{"compound": "lanthanum titanium aluminum oxide (La3Ti2AlO9)", "space_group": "#123", "system": "+2% (100) biaxial strain", "method": "DFT (LDA)", "density of states within about 0.4 eV of the Fermi energy [states/eV per atom]": 0.267}